{"formula": "amorphous oxide with a metal composition of In:Ga:Zn = 1:2:1", "case": "O atom (neighbours Ga at 1.93 Å (which has 4 O), Ga at 2.09 Å (6 O), In at 2.14 Å (6 O), In at 2.33 Å (6 O)), defect-free, quenched sample 3, 1 eV broadening, energy scale calibrated to ZnO's measured peak", "xc": "r2SCAN with half a core hole", "remark": "such values missed their lab check; a learned potential made the glass", "rising-edge energy at 0.25 Mb in the O K-edge absorption spectrum [eV]": 532.06, "normalized first moment of the O K-edge XAS spectrum over 528–548 eV [eV]": 538.77, "X-ray absorption peak energy E_p (O K edge, 1st of 2 peaks) [eV]": 534.6, "O K-edge XAS peak position (peak 2 of 2) [eV]": 539.7}
{"formula": "amorphous form of InGaZnO4", "case": "O atom (neighbours Ga at 1.83 Å (which has 4 O), Ga at 1.92 Å (4 O), In at 2.28 Å (4 O); 2.8 Å from the defect) at an O vacancy (charge 0; the missing O was bonded to 2 In and 2 Ga; nearest metals In at 1.6 Å, Ga at 2.0 Å, Ga at 2.4 Å, In at 2.6 Å and Zn at 2.9 Å), 1 eV broadening, energy scale calibrated to ZnO's measured peak", "xc": "LAK with a full core hole on r2SCAN geometries", "remark": "such values missed their lab check; a learned potential made the glass", "rising-edge energy at 0.25 Mb in the O K-edge absorption spectrum [eV]": 531.15, "normalized first moment of the O K-edge XAS spectrum over 528–548 eV [eV]": 538.59, "X-ray absorption peak energy E_p (O K edge, 1st of 3 peaks) [eV]": 533.3, "O K-edge XAS peak position (peak 2 of 3) [eV]": 536.8, "O K-edge absorption peak energy (3rd of 3 peaks) [eV]": 540.9}
{"formula": "amorphous In-Ga-Zn oxide (In:Ga:Zn = 4:2:3)", "case": "O atom (neighbours Zn at 1.86 Å (which has 4 O), Zn at 1.94 Å (4 O), In at 2.06 Å (4 O)), defect-free, quenched sample 3, 1 eV broadening, energy scale calibrated to ZnO's measured peak", "xc": "r2SCAN with half a core hole", "remark": "such values missed their lab check; a learned potential made the glass", "rising-edge energy at 0.25 Mb in the O K-edge absorption spectrum [eV]": 531.42, "normalized first moment of the O K-edge XAS spectrum over 528–548 eV [eV]": 538.68, "X-ray absorption peak energy E_p (O K edge, 1st of 3 peaks) [eV]": 534.1, "O K-edge XAS peak position (peak 2 of 3) [eV]": 536.9, "O K-edge absorption peak energy (3rd of 3 peaks) [eV]": 544.6}
{"formula": "amorphous oxide with a metal composition of In:Ga:Zn = 1:3:6", "case": "O atom (of a hydroxyl; neighbours Zn at 1.94 Å (which has 4 O), Zn at 2.03 Å (5 O), Zn at 2.07 Å (4 O); H at 1.020 Å; 1.02 Å from the defect) at interstitial H (charge +1; as a hydroxyl; nearest metals Zn at 2.2 Å, Zn at 2.4 Å, Zn at 2.4 Å, Ga at 2.6 Å and Zn at 2.8 Å), 1 eV broadening, energy scale calibrated to ZnO's measured peak", "xc": "LAK with a full core hole on r2SCAN geometries", "remark": "such values missed their lab check; a learned potential made the glass; includes a lasting rearrangement of the glass", "rising-edge energy at 0.25 Mb in the O K-edge absorption spectrum [eV]": 533.80, "normalized first moment of the O K-edge XAS spectrum over 528–548 eV [eV]": 539.61, "position of the only O K-edge absorption peak [eV]": 539.3}
{"formula": "amorphous oxide with a metal composition of In:Ga:Zn = 5:1:6", "case": "O atom (neighbours Ga at 1.85 Å (which has 4 O), Zn at 1.94 Å (4 O), Zn at 1.99 Å (5 O)), defect-free, quenched sample 2, 1 eV broadening, energy scale calibrated to ZnO's measured peak", "xc": "LAK with a full core hole on r2SCAN geometries", "remark": "such values missed their lab check; a learned potential made the glass", "rising-edge energy at 0.25 Mb in the O K-edge absorption spectrum [eV]": 532.33, "normalized first moment of the O K-edge XAS spectrum over 528–548 eV [eV]": 538.24, "X-ray absorption peak energy E_p (O K edge, 1st of 2 peaks) [eV]": 534.7, "O K-edge XAS peak position (peak 2 of 2) [eV]": 539.1}
{"formula": "amorphous oxide with a metal composition of In:Ga:Zn = 5:1:3", "case": "O atom (of a hydroxyl; neighbours In at 2.16 Å (which has 6 O), In at 2.17 Å (6 O), In at 2.38 Å (5 O); H at 1.003 Å; 1.0 Å from the defect) at interstitial H (charge +1; as a hydroxyl; nearest metals Zn at 2.4 Å, In at 2.7 Å, In at 2.9 Å, In at 2.9 Å and In at 2.9 Å), 1 eV broadening, energy scale calibrated to ZnO's measured peak", "xc": "LAK with a full core hole on r2SCAN geometries", "remark": "such values missed their lab check; a learned potential made the glass; includes a lasting rearrangement of the glass", "rising-edge energy at 0.25 Mb in the O K-edge absorption spectrum [eV]": 533.02, "normalized first moment of the O K-edge XAS spectrum over 528–548 eV [eV]": 539.75, "X-ray absorption peak energy E_p (O K edge, 1st of 3 peaks) [eV]": 534.2, "O K-edge XAS peak position (peak 2 of 3) [eV]": 540.2, "O K-edge absorption peak energy (3rd of 3 peaks) [eV]": 547.0}
{"formula": "amorphous oxide with a metal composition of In:Ga:Zn = 2:1:1", "case": "O atom (neighbours Ga at 1.87 Å (which has 5 O), In at 2.06 Å (6 O), In at 2.10 Å (5 O)), defect-free, quenched sample 3, 1 eV broadening, energy scale calibrated to ZnO's measured peak", "xc": "LAK with a full core hole on r2SCAN geometries", "remark": "such values missed their lab check; a learned potential made the glass", "rising-edge energy at 0.25 Mb in the O K-edge absorption spectrum [eV]": 531.73, "normalized first moment of the O K-edge XAS spectrum over 528–548 eV [eV]": 538.54, "X-ray absorption peak energy E_p (O K edge, 1st of 3 peaks) [eV]": 533.6, "O K-edge XAS peak position (peak 2 of 3) [eV]": 535.6, "O K-edge absorption peak energy (3rd of 3 peaks) [eV]": 538.8}
{"formula": "amorphous In-Ga-Zn oxide (In:Ga:Zn = 4:1:1)", "case": "random O atom, defect-free", "xc": "r2SCAN with half a core hole", "remark": "such values missed their lab check; a learned potential made the glass", "mean O K-edge NEXAFS onset of the 3 sites having 3 In as bonded neighbours (threshold of 0.25 Mb, spectra broadened by 1 eV and calibrated to the experimental peak of ZnO) [eV]": 531.06, "photon energy at which the O K-edge cross-section first reaches 0.25 Mb, averaged over the 8 sites bonded to 3 In and 1 Zn (1 eV broadening, calibrated to the measured ZnO peak) [eV]": 531.62, "mean O K-edge NEXAFS onset of the 3 sites having 4 In as bonded neighbours (threshold of 0.25 Mb, spectra broadened by 1 eV and calibrated to the experimental peak of ZnO) [eV]": 531.17, "normalized first moment of the O K-edge absorption spectrum over 528–548 eV (1 eV broadening, calibrated to the measured ZnO peak, 32-site average) [eV]": 538.57, "min E_centroid across 32 sites for O K-edge XAS (528–548 eV, 1 eV broadening, calibrated on the measured ZnO peak) [eV]": 537.87, "centroid energy E_c of the O K-edge X-ray absorption spectrum (integration window 528–548 eV, 1 eV broadening, measured ZnO peak as energy calibrant, largest value for 32 sites) [eV]": 539.20}
{"formula": "amorphous oxide with a metal composition of In:Ga:Zn = 1:1:4", "case": "O atom (neighbours Zn at 2.01 Å (which has 4 O), Zn at 2.03 Å (4 O), In at 2.14 Å (5 O), In at 2.22 Å (5 O)), defect-free, quenched sample 1, 1 eV broadening, energy scale calibrated to ZnO's measured peak", "xc": "LAK with a full core hole on r2SCAN geometries", "remark": "such values missed their lab check; a learned potential made the glass", "rising-edge energy at 0.25 Mb in the O K-edge absorption spectrum [eV]": 531.88, "normalized first moment of the O K-edge XAS spectrum over 528–548 eV [eV]": 538.00, "position of the only O K-edge absorption peak [eV]": 535.5}
{"formula": "amorphous oxide with a metal composition of In:Ga:Zn = 1:3:2", "case": "O atom (of a hydroxyl; neighbours Ga at 1.88 Å (which has 4 O), Zn at 1.97 Å (4 O), Zn at 2.39 Å (5 O); H at 0.981 Å; 0.98 Å from the defect) at interstitial H (charge +1; as a hydroxyl; nearest metals Ga at 2.3 Å, Zn at 2.4 Å, Zn at 2.7 Å, Zn at 2.7 Å and Ga at 3.2 Å), 1 eV broadening, energy scale calibrated to ZnO's measured peak", "xc": "r2SCAN with a full core hole", "remark": "such values missed their lab check; a learned potential made the glass", "rising-edge energy at 0.25 Mb in the O K-edge absorption spectrum [eV]": 534.36, "normalized first moment of the O K-edge XAS spectrum over 528–548 eV [eV]": 539.50, "X-ray absorption peak energy E_p (O K edge, 1st of 2 peaks) [eV]": 537.4, "O K-edge XAS peak position (peak 2 of 2) [eV]": 543.7}